DFT results

| crystal | space group | case | functional | remark | result | lab value |
|---|---|---|---|---|---|---|
| Sc5Si0.75Sn2.25 | No. 193 | statistically disordered mixed crystal | r²SCAN | - | volume 22 Å³/atom | - |
| U2Mo3Si4 | No. 14 | (001) face, top layer a half layer of Mo, then 2 Si, U, Mo, U, 2 Si, 2 Mo and 2 Si | r²SCAN | - | surface energy 2.1 J/m2 | - |
| Mg2Ge2As3P | C2 | (100) surface, ending in half a plane of As over MgGe, from the bulk band edges | r²SCAN | - | electron affinity 3.9 eV | - |
| Sr2BiGeS5 | No. 36 | (132) face, top layer GeS, then Bi and, on the other side, top layer SrBiS, then S | r2SCAN+rVV10 | - | mean surface energy 0.54 J/m²; mean tensile surface stress averaged over directions 0.4 N/m | - |
| La3Ni2P2N3 | No. 139 | (101) face, top layer a half layer of N, then La and Ni | r²SCAN | - | outer atoms move out from slab middle (N) -0.56 Å | - |
| In2MoO4(TeO3)2 | No. 14 | F_O center, 4e (0.08, 0.05, 0.33) | r2SCAN+rVV10 with HSE06 band edges | - | zero phonon line (hole capture at charge 0) 3.10 eV; relaxation energy (hole capture at charge 0) 0.94 eV; mean phonon energy (hole capture at charge 0) 68 meV; lower bound on the Huang Rhys factor (hole capture at charge 0) 13.7; classical barrier to nonradiative capture (hole capture at charge 0) 1.25 eV; emission peak if radiative (hole capture at charge 0) 2.16 eV | - |
| HfReSi | No. 189 | Hf–Re antisite pair, charge: 0 | r²SCAN | - | energy to exchange two nearby atoms 3.43 eV | - |
| Li2Y5In9 | No. 129 | neutral Vac_Li center, Wyckoff 4f, x = 0.75, y = 0.25, z = 0.4, lithium-rich growth conditions | r²SCAN | - | formation energy 0.8 eV | - |
| Cu2SiSe0.75S2.25 | No. 9 | statistically disordered mixed crystal | HSE | - | gaps to the conduction edge at other points (zone-boundary point k = (0, 1, 0)) 2.37 eV; gaps to the conduction edge at other points (zone-boundary point k = (0.5, 0.5, −0.5)) 2.46 eV; gaps to the conduction edge at other points (near k = (0.6, 0, −0.59)) 2.53 eV | - |
| Sr2SnO4 | No. 138 | (100) face, top layer a half layer of O, then O | r²SCAN | - | outer atoms move out from slab middle (O) -0.38 Å | - |
| α-Al2O3 | No. 167 | Mg_Al–Vac_Al complex | r²SCAN | Mg_Al–v_Al can rearrange into a lower defect; v_Al can rearrange into a lower defect | binding energy (positive if they attract) (Mg_Al(-1) + v_Al(0) → Mg_Al–v_Al(-1)) 0.10 eV; binding energy (positive if they attract) (Mg_Al(-1) + v_Al(-1) → Mg_Al–v_Al(-2)) -0.18 eV; binding energy (positive if they attract) (Mg_Al(-1) + v_Al(-2) → Mg_Al–v_Al(-3)) -0.42 eV | - |
| AlSb | - | (110) face, top layer AlSb, then AlSb, from the bulk band edges | HSE | - | ionization potential 5.2 eV | ionisation energy 5.22 eV (single crystal, (110) face, 2e+17 carriers per cm³, 300 K, p-type, photoemission threshold) |
| WMoS4 | No. 38 | Re_W center | r2SCAN+rVV10 with HSE06 band edges | - | unpaired electrons (charge +1) 0.00; unpaired electrons (charge 0) 1; unpaired electrons (charge -1) 0.00 | - |
| B-type Y2O3 | - | Vac_O center, atomic position 4i: 0.03, 0, 0.66 | DD-RSH-CAM | further charges may be stable | transition level above valence band (-1/-2) 6.40 eV; transition level below conduction band (-1/-2) 0.52 eV | - |
| Bi8Se3 | No. 166 | (01-12) face, top layer a half layer of Se, then Bi | r2SCAN+rVV10 | - | outer atoms move out from slab middle (Se) -0.32 Å | - |
| SiC | No. 186 | Cl diffusing interstitially, 4H, q=+1 | HSE | - | migration barrier (within the (0 0 1) plane) 2.10 eV | - |
| SrMn2(PO4)2 | P-1 | (100) surface, ending in SrMn over O, O, O, O and MnPO3 and, on the other side, ending in Sr over Mn | r2SCAN+U | - | mean surface energy 0.75 J/m²; filled surface states above valence top 0.34 eV; mean tensile surface stress averaged over directions -0.1 N/m | - |
| SrPtGe3 | No. 107 | (101) face, top layer a half layer of Sr, then Ge | r²SCAN | - | work function 2.9 eV | - |
| SnO | No. 64 | (110) face, top layer O, then Sn, pattern: 2 of 2 that end so, from the bulk band edges | HSE | - | ionization potential 5.3 eV | SnO (P4/nmm): ionisation energy 4.65 eV (film, p-type, measured in air, photoelectron spectroscopy in air) |
| Pd2Sn | No. 62 | (101) face, top layer Sn, then Pd and 2 Pd | r²SCAN | - | work function 4.6 eV | - |
| LiAlTe2 | No. 122 | N_Te center | r2SCAN+rVV10 with HSE06 band edges | further charges may be stable | transition level above valence band (0/-1) 0.58 eV; transition level below conduction band (0/-1) 2.50 eV | - |
| Li2SrGeS4 | I-42m | Li on Ge's site, in the growth that favours it most | r2SCAN with HSE06 band edges | - | formation energy with Fermi level in mid gap 2.04 eV | - |
| Cs3AlTe3 | No. 14 | (100) face, top layer Cs, then CsTe, from the bulk band edges | HSE | - | ionization potential 4.0 eV | - |
| TiSn3O8 | No. 71 | (011) face, top layer 2 O, then 2 Sn, from the bulk band edges | HSE | - | electron affinity 5.5 eV | - |
| CaTi2O5 | No. 55 | O_i center | r2SCAN with HSE06 band edges | further charges may be stable | transition level above valence band (+3/+2) 0.71 eV; transition level below conduction band (+3/+2) 3.58 eV; transition level above valence band (+2/0) 0.97 eV; transition level below conduction band (+2/0) 3.32 eV; transition level above valence band (0/-2) 2.35 eV; transition level below conduction band (0/-2) 1.94 eV | - |
| WSiO5 | No. 15 | (10-1) face, top layer a half layer of SiO, then O, from the bulk band edges | HSE | - | ionization potential 10.2 eV | - |
| Ca2Sn | No. 62 | Sb_Sn center | r2SCAN with HSE06 band edges | further charges may be stable | transition level above valence band (+1/0) 0.39 eV; transition level below conduction band (+1/0) 0.01 eV | - |
| YP3O9 | No. 11 | - | r²SCAN | - | formation energy -2.7 eV/atom | - |
| IrCuZn2 | No. 123 | (001) face, top layer a half layer of Zn, then IrCu | r²SCAN | - | work function 4.0 eV | - |
| Ti5Al2C3 MAX phase | - | Al–Ti antisite pair, charge: 0 | r²SCAN | - | energy to exchange two nearby atoms 3.06 eV | - |
| weberite-type La3TaO7 | Cmcm | (110) surface, ending in half a plane of O over 2 O and O, from the bulk band edges | r²SCAN | - | electron affinity 2.3 eV | - |
| delafossite YCuO2 | R-3m | C on O's site | HSE | - | transition level above valence band (0/-1) 2.11 eV; transition level below conduction band (0/-1) 1.80 eV; transition level above valence band (-1/-2) 2.84 eV; transition level below conduction band (-1/-2) 1.08 eV | - |